First-principles data

tetragonal Ti2GeSiO8 (I-4) by SevenNet-0 (machine-learned potential) -> elastic constant C44 27.06 GPa, Poisson's ratio (Hill average) 0.387, longitudinal speed of sound in a polycrystal 7.447 km/s, transverse speed of sound in a polycrystal 3.203 km/s, elastic Debye temperature 509.7 K
tetragonal FeCo8 (I4/mmm) by EAM (force field) -> elastic constant C44 97.65 GPa, Poisson's ratio (Hill average) 0.352, longitudinal speed of sound in a polycrystal 5.304 km/s, transverse speed of sound in a polycrystal 2.534 km/s, elastic Debye temperature 379.2 K
InGeSb (R3m) by PET-OMAD-S (machine-learned potential) -> elastic constant C44 23.84 GPa, Poisson's ratio (Hill average) 0.307, longitudinal speed of sound in a polycrystal 3.110 km/s, transverse speed of sound in a polycrystal 1.641 km/s, elastic Debye temperature 185.1 K
tetragonal Na2TiWN4 (I-4) by MACE-MPA-0 (machine-learned potential) -> elastic constant C44 40.93 GPa, Poisson's ratio (Hill average) 0.264, longitudinal speed of sound in a polycrystal 4.470 km/s, transverse speed of sound in a polycrystal 2.532 km/s, elastic Debye temperature 339.7 K